Computed values

Task: estimate the r²SCAN result for HfInN2 [P4/nmm] (superlattice, 4/4 stacking).
Answer: mean atomic volume 12.3 A^3/atom